First-principles data

Crystal  Symmetry  Functional  Average of the 6 shortest interatomic distances from the Re site [Å]
ReWS2Se2  Cm  r2SCAN+rVV10  2.453
ReSeS  P2/m, monoclinic  r2SCAN+rVV10  2.465
Re₂S₃Te  Pm, monoclinic  r2SCAN+D3(BJ)  2.478
ZrReSn2S8  C2/m  DFT (r2SCAN)  2.391